Calculated properties

Formula; Symmetry; Case; Method; Result
Li₂TeIBr₅; No. 8; +2% [100] uniaxial strain, lateral dimensions fixed; MS0; computed smallest direct gap 2.366 eV
ScInW2O8; P-3m1; at 6 GPa; r2SCAN; change in volume -10.96 %